Calculated properties

1. K5H4Br (R-3m): HSE06 computed least direct gap 4.67 eV, computed band gap with spin-orbit coupling 4.63 eV
2. WCs4F10 (I4): HSE06 computed least direct gap 3.87 eV, computed band gap with spin-orbit coupling 3.81 eV, computed least direct gap with spin-orbit coupling 3.82 eV
3. TmKFr2Cl6 (Fm-3m): HSE06 (remark: 4f levels left out) computed least direct gap 6.43 eV, computed band gap with spin-orbit coupling 6.40 eV, computed least direct gap with spin-orbit coupling 6.40 eV
4. Al4CdP4Se (R3m): GW (G0W0 from r²SCAN) computed least direct gap 3.39 eV, quasiparticle weight at valence top 0.78, quasiparticle weight at conduction bottom 0.80, computed band gap with spin-orbit coupling 2.56 eV, computed least direct gap with spin-orbit coupling 3.29 eV
5. YCeCs2Se4 (P-3m1): HSE06 computed least direct gap 2.92 eV
6. In2KCsI8 (R-3): HSE06 computed least direct gap 3.47 eV, computed band gap with spin-orbit coupling 3.14 eV, computed least direct gap with spin-orbit coupling 3.14 eV
7. Na3AlS3O12 (R-3): HSE06 computed least direct gap 7.76 eV, computed band gap with spin-orbit coupling 7.70 eV
8. TlRbIBr (P4/mmm): r²SCAN+rVV10 computed least direct gap 2.77 eV, computed band gap with spin-orbit coupling 2.38 eV